Computed values

With hybrid DFT (HSE06), we obtain for VAu (P4/nmm, No. 129) a magnetic moment of 0.5 Bohr magnetons per atom.

With PBEsol+SOC, we obtain for LaIrCoO6 (P312) (remark: doubtful) a magnetic moment of 0.2 Bohr magnetons per atom.

With hybrid DFT (HSE06), we obtain for ScCo4Zn (F-43m, No. 216) (+3% uniaxial strain along [111]) a magnetic moment of 1.1 Bohr magnetons per atom.

Calculations on CaIrMnSi2 (I-4m2, No. 119) with r²SCAN+rVV10 yield a magnetic moment of 0.5 Bohr magnetons per atom.

Calculations on MnAl4 (Im-3m, No. 229) with DFT (r2SCAN) yield a magnetic moment of 0.0 Bohr magnetons per atom.

With hybrid DFT (HSE06), we obtain for TiCo2Al2 (I4/mmm, No. 139) a magnetic moment of 0.6 Bohr magnetons per atom.

With DFT (r2SCAN), we obtain for Zr2VAl3 (R-3m, No. 166) a magnetic moment of 0.2 Bohr magnetons per atom.

With DFT (LDA), we obtain for Ti6CoCuRh4 (I4/mmm, No. 139) (remark: doubtful) a magnetic moment of 0.1 Bohr magnetons per atom.

Calculations on CoNi2Cu (P4/mmm, No. 123) with DFT (r2SCAN) yield a magnetic moment of 0.8 Bohr magnetons per atom.

Calculations on LaCo2Al2B (P4/mmm, No. 123) with hybrid DFT (HSE06) yield a magnetic moment of 0.3 Bohr magnetons per atom.

With r²SCAN+rVV10, we obtain for KVF2Cl2 (P4/mmm, No. 123) a magnetic moment of 0.3 Bohr magnetons per atom.

With WC, we obtain for Sc5FeTe6 (P-31m, No. 162) a magnetic moment of 0.2 Bohr magnetons per atom.